crystal & case & method & remark & quadrupole coupling C_Q of ⁶⁷Zn [MHz] \\
\hline
amorphous InGaZnO4 & Zn atom (bonded to 5 O; 2.49 Å from the defect) at interstitial H (charge +1; as a hydroxyl; nearest metals Ga at 2.3 Å, Zn at 2.5 Å, Zn at 2.5 Å, In at 2.6 Å and Zn at 2.7 Å) & HSE06 on r2SCAN geometries & such values missed their lab check; a learned potential made the glass & 22.8 \\
amorphous In-Ga-Zn oxide (In:Ga:Zn = 1:1:4) & Zn atom (bonded to 4 O; 3.92 Å from the defect) at an O vacancy (charge 0; the missing O was bonded to 1 In and 3 Zn; nearest metals Zn at 1.5 Å, Zn at 1.7 Å, Zn at 1.8 Å, In at 2.3 Å and Zn at 3.3 Å) & LAK on r2SCAN geometries & such values missed their lab check; a learned potential made the glass & 18.2 \\
amorphous multicomponent oxide with In, Ga and Zn cations in a mole ratio of 1:3:6 & Zn atom (bonded to 3 O and 1 H; to 4 O without the defect; 1.94 Å from the defect) at an O vacancy holding one H (charge +1; as H on metal; the missing O was bonded to 2 Ga and 2 Zn; nearest metals Ga at 1.9 Å, Zn at 2.1 Å, Zn at 2.5 Å, Ga at 3.0 Å and Zn at 3.1 Å) & LAK on r2SCAN geometries & such values missed their lab check; a learned potential made the glass & 35.8 \\
amorphous In-Zn oxide (In:Zn = 1:3) & Zn atom (bonded to 4 O; 3.44 Å from the defect) at interstitial H (charge +1; as a hydroxyl; nearest metals Zn at 2.5 Å, Zn at 2.5 Å, Zn at 2.5 Å, Zn at 2.6 Å and Zn at 2.7 Å) & HSE06 on r2SCAN geometries & such values missed their lab check; a learned potential made the glass & 24.7 \\